| Crystal | Functional | Spacing [Å] |
|---|---|---|
| Ni(111) on Zr-ended CaZrO3(010) (orthorhombic perovskite structure) | r2SCAN+rVV10 | 1.73 |
| gold (001) coating on Hf-terminated strontium hafnate (010) | r2SCAN+rVV10 | 2.36 |
| Ag(001) on TiO2(100) (rutile structure) | r2SCAN+rVV10 | 2.21 |
| osmium (0001) coating on lanthanum indate (100) | r2SCAN+rVV10 | 1.60 |